DFT results

Compound	System	Functional	Shortest distance from the molecule's H to the sheet's H [Å]	Shortest H(molecule)–B(sheet) distance [Å]	Longest O-H bond length in the molecule [Å]	Maximum displacement magnitude u$_{max}$ among sheet atoms [Å]	Total spin magnetic moment [μ_B]
one H2O molecule on free-standing monolayer h-BN with a triangular nine-atom hole (six B and three N) whose 9 rim atoms each carry one H	in its physisorption well on the way out	r2SCAN+rVV10	2.04	2.66	0.972	0.17	0.00